Computed values

At the DFT (LDA) level, trigonal Ca2YS3 in P-3m1, no. 164 shows a lowest q = 0 optical phonon frequency ν_opt (minus sign if imaginary) of 127.3 cm-1.
According to SevenNet-l3i5 (machine-learned potential), tetragonal HgCu8 in I4/mmm, no. 139 has a lowest q = 0 optical phonon frequency ν_opt (minus sign if imaginary) of 81.84 cm-1.
According to MACE-MPA-0 (machine-learned potential), tetragonal LiGaGeO4 in I-4, no. 82 has a lowest q = 0 optical phonon frequency ν_opt (minus sign if imaginary) of 196.2 cm-1.
According to DFT (r2SCAN), cubic NbCoSi in F-43m, no. 216 has a lowest q = 0 optical phonon frequency ν_opt (minus sign if imaginary) of 290.0 cm-1.
At the PET-MAD-S 1.6 (machine-learned potential) level, monoclinic Hg4Mg2SeTe5 in Cm, no. 8 shows a lowest q = 0 optical phonon frequency ν_opt (minus sign if imaginary) of 18.52 cm-1.
According to PET-OMat-S (machine-learned potential), rhombohedral K2LiMoO3F3 in R3, no. 146 has a lowest q = 0 optical phonon frequency ν_opt (minus sign if imaginary) of 72.41 cm-1.
According to DFT-PBEsol, tetragonal Hf4NiSb in P4/mcc, no. 124 has a lowest q = 0 optical phonon frequency ν_opt (minus sign if imaginary) of 55.85 cm-1.
At the EAM (force field) level, tetragonal TaPtNi2 in P4/mmm, no. 123 shows a lowest q = 0 optical phonon frequency ν_opt (minus sign if imaginary) of 107.2 cm-1.
According to r2SCAN+D4, rhombohedral Li6UO6 in R-3m, no. 166 (biaxial ε∥ = +1%, (0001) plane) has a lowest q = 0 optical phonon frequency ν_opt (minus sign if imaginary) of 40.61 cm-1, a mean high-frequency relative permittivity of 3.038, a long-wavelength index of refraction (isotropic average) of 1.743 and an optical anisotropy Δn (ne − no) of -0.071.
According to DFT-PBEsol, orthorhombic ordered Sn0.25Si0.75O2 in Cmmm, no. 65 has a lowest q = 0 optical phonon frequency ν_opt (minus sign if imaginary) of 176.9 cm-1, a mean high-frequency relative permittivity of 3.752 and a long-wavelength index of refraction (isotropic average) of 1.937.
According to DFT-PBEsol, monoclinic Ni3Pt5Si4 in C2, no. 5 has a lowest q = 0 optical phonon frequency ν_opt (minus sign if imaginary) of 87.06 cm-1.
According to PET-OMat-S (machine-learned potential), trigonal ordered Sr0.25Ca0.75Ni in P3m1, no. 156 has a lowest q = 0 optical phonon frequency ν_opt (minus sign if imaginary) of 23.11 cm-1.
At the PET-OMat-S (machine-learned potential) level, tetragonal MnFe2Pt2Co in P4/mmm, no. 123 shows a lowest q = 0 optical phonon frequency ν_opt (minus sign if imaginary) of 61.14 cm-1.
According to GFN1-xTB (tight binding), tetragonal ordered Sn0.125Si0.875 in P-4m2, no. 115 (with the lattice vectors of GeSi7) has a lowest q = 0 optical phonon frequency ν_opt (minus sign if imaginary) of 47.30 cm-1.
At the DFT (LDA) level, CBr3F in Pnma (at 6 GPa) shows a lowest q = 0 optical phonon frequency ν_opt (minus sign if imaginary) of 48.29 cm-1.
At the SevenNet-0 (machine-learned potential) level, tetragonal Y6Sc2CN in P4/mmm, no. 123 shows a lowest q = 0 optical phonon frequency ν_opt (minus sign if imaginary) of -52.48 cm-1.
According to MEAM (force field), Fe4Co5 in I4/mmm has a lowest q = 0 optical phonon frequency ν_opt (minus sign if imaginary) of 70.63 cm-1.
According to DFT-PBEsol, AuCuGaAl in F-43m has a lowest q = 0 optical phonon frequency ν_opt (minus sign if imaginary) of 74.92 cm-1.
At the SevenNet-l3i5 (machine-learned potential) level, ZrNbO4 in R-3m shows a lowest q = 0 optical phonon frequency ν_opt (minus sign if imaginary) of 89.74 cm-1.
At the DFT-PBEsol level, orthorhombic Lu2Cu2SrPbS6 in Amm2, no. 38 shows a lowest q = 0 optical phonon frequency ν_opt (minus sign if imaginary) of 29.85 cm-1, a mean high-frequency relative permittivity of 8.722 and a long-wavelength index of refraction (isotropic average) of 2.953.
According to SevenNet-l3i5 (machine-learned potential), trigonal NiCu2In3 in P3m1, no. 156 has a lowest q = 0 optical phonon frequency ν_opt (minus sign if imaginary) of 27.48 cm-1.
According to rVV10, monoclinic C8H8Br4 in P21/c, no. 14 has a lowest q = 0 optical phonon frequency ν_opt (minus sign if imaginary) of 28.67 cm-1.
According to rev-vdW-DF2, hexagonal ordered AlTe0.5Se0.5 in P63mc, no. 186 has a lowest q = 0 optical phonon frequency ν_opt (minus sign if imaginary) of 17.86 cm-1.
At the EAM (force field) level, tetragonal Pd3Ni5 in P4/mmm, no. 123 shows a lowest q = 0 optical phonon frequency ν_opt (minus sign if imaginary) of 63.18 cm-1.
According to PET-OMat-S (machine-learned potential), monoclinic ordered PbS0.625Se0.375 in Cm, no. 8 (ordered Cm structure with 42% unlike-atom pairs) has a lowest q = 0 optical phonon frequency ν_opt (minus sign if imaginary) of 21.63 cm-1.
At the DFT (r2SCAN) level, orthorhombic Ti2N2S in Cmc21, no. 36 ([001] axis strained uniaxially by -2%) shows a lowest q = 0 optical phonon frequency ν_opt (minus sign if imaginary) of 80.00 cm-1, a mean high-frequency relative permittivity of 7.240 and a long-wavelength index of refraction (isotropic average) of 2.691.
At the HSE06+D3(BJ) level, triclinic C17H10FN3O2 in P-1, no. 2 (pressure: 4.5 GPa) (remark: doubtful: the cell isn't fully relaxed) shows a lowest q = 0 optical phonon frequency ν_opt (minus sign if imaginary) of 42.36 cm-1.
According to PET-OMat-S (machine-learned potential), trigonal CsHgAlCl6 in P312, no. 149 has a lowest q = 0 optical phonon frequency ν_opt (minus sign if imaginary) of 36.58 cm-1.
At the SevenNet-0 (machine-learned potential) level, monoclinic Mn2FeNi6 in C2/m, no. 12 shows a lowest q = 0 optical phonon frequency ν_opt (minus sign if imaginary) of 96.44 cm-1.
At the PET-OMAD-S (machine-learned potential) level, orthorhombic MgCdHg2Se4 in Pmm2, no. 25 shows a lowest q = 0 optical phonon frequency ν_opt (minus sign if imaginary) of 22.54 cm-1.
At the rev-vdW-DF2 level, SnSSe in P63mc (+3% biaxial strain in the (0001) plane) shows a lowest q = 0 optical phonon frequency ν_opt (minus sign if imaginary) of 26.39 cm-1.
According to SevenNet-0+D3(BJ) (machine-learned potential), tetragonal HfGeN2O in I4mm, no. 107 has a lowest q = 0 optical phonon frequency ν_opt (minus sign if imaginary) of 154.0 cm-1.